WC predicts that orthorhombic Pd3Cu3Au2 (Cmmm) has a density of states N(E) averaged over approximately E_F ± 0.2 eV of 0.466 states/eV per atom.
DFT (r2SCAN) gives YCoGe2 (Cmcm) a density of states N(E) averaged over approximately E_F ± 0.2 eV of 0.442 states/eV per atom, a Voigt–Reuss–Hill shear modulus of 41.62 GPa, a VRH Young's modulus of 111.4 GPa, a VRH Poisson's ratio of 0.338, a longitudinal sound velocity v_l (polycrystalline) of 4.945 km s⁻¹ and an isotropic aggregate V_S of 2.448 km s⁻¹.
rev-vdW-DF2 predicts that trigonal Y3PtCd2 (P-3m1) has a density of states N(E) averaged over approximately E_F ± 0.2 eV of 0.633 states/eV per atom.
r2SCAN+rVV10 predicts that tetragonal Pt5Au (P4/mmm) has a density of states N(E) averaged over approximately E_F ± 0.2 eV of 1.373 states/eV per atom.